Compound  Case  Functional  Remark  Result
clean TiN(100) surface  WF6 adsorbed on a full inhibitor layer of butanethiol (bound by BuSH → C4H9S* + ½ H2; 5.6 per nm²), less one molecule per cell,, 1.78 nm² cell, gas at 10 Pa  transition-state theory on rev-vdW-DF2//r2SCAN+rVV10  not checked against measurements; it binds more strongly between the inhibitors; the reference layer relaxed to a lower form; with estimated vibrations  log10 of the fractional coverage of physisorbed or chemisorbed intact molecules in equilibrium with the gas at 400 °C, not counting reactions -8.9
amorphous In-Zn oxide (In:Zn = 5:1)  O atom (neighbours In at 2.01 Å (which has 5 O), In at 2.08 Å (5 O), In at 2.09 Å (6 O)), defect-free, quenched sample 1  HSE06 ΔSCF on r2SCAN geometries  not checked against measurements; a learned potential made the glass  ΔBE(O 1s) relative to the O mean in the defect-free film 0.31 eV
chlorine at the coincidence interface of iridium (111) with silicon-terminated 3C-SiC(111)  substituting for Ir 0.6 Å from the interface plane, one solute atom per 0.77 nm², matched at 4:3 surface cells, rotated by 30°, SiC strained by 1.9% and 1.9%  DFT (r2SCAN)  not checked against measurements; an idealized interface, with no sites tried inside the SiC  impurity segregation energy with respect to the substitutional position in bulk Ir (negative = attractive) -2.02 eV
an isolated pair of neutral Ne and Tl atoms  lowest electronic state found, spin-unrestricted  scalar-relativistic LDA  unlike r2SCAN's  difference between the numbers of majority- and minority-spin electrons at 0.9 Å 1; difference between the numbers of majority- and minority-spin electrons at 1.1 Å 1